First-principles data

Q: What does DFT-PBEsol give for stannite Ag$_2$CdSnS$_4$?
A: The formation energy from the elements is -0.3 eV atom⁻¹.
As measured, Ag2CdSnS4 (phase not stated) has a formation enthalpy of -383.3 kJ/mol (298 K).

Task: estimate the DFT-PBEsol result for ThIrGa (#189).
Answer: formation energy from the elements -0.9 eV atom⁻¹

Q: What does DFT (LDA) give for TiGe$_3$C$_4$ (#156)?
A: The formation energy from the elements is 0.3 eV atom⁻¹.

Q: What does SCAN give for ordered Nb$_{0.5}$Ta$_{0.5}$B (#123) (remark: doubtful: it includes the strain energy of another functional's geometry)?
A: The formation energy from the elements is -0.6 eV atom⁻¹.

Q: What does DFT-PBEsol give for LiCuH$_2$ (#123)?
A: The formation energy from the elements is -0.1 eV atom⁻¹.

Q: What does PET-OMat-S (machine-learned potential) give for Ni$_2$FeCo (#25)?
A: The formation energy from the elements is 0.0 eV atom⁻¹.

Q: What does DFT-PBEsol give for cubic PbTiO3 (Pm-3m)?
A: The formation energy from the elements is -2.4 eV atom⁻¹.
In the lab, PbTiO3 (macedonite, P4mm) shows a formation enthalpy of -1198.7 kJ/mol (298.15 K).

Task: estimate the SevenNet-l3i5 (machine-learned potential) result for VRuSi (#216).
Answer: formation energy from the elements -0.5 eV atom⁻¹

Task: estimate the DFT (LDA) result for ordered W$_{0.5}$Mo$_{0.5}$O$_3$ (#90).
Answer: formation energy from the elements -2.3 eV atom⁻¹

Task: estimate the PET-OMat-S (machine-learned potential) result for Ti$_5$Nb$_2$N$_7$ (#12).
Answer: formation energy from the elements -1.5 eV atom⁻¹

Task: estimate the SevenNet-0 (machine-learned potential) result for CoAuAl (#156).
Answer: formation energy from the elements -0.1 eV atom⁻¹

Q: What does DFT-PBEsol give for ZrSiC$_2$ (#186)?
A: The formation energy from the elements is 0.0 eV atom⁻¹.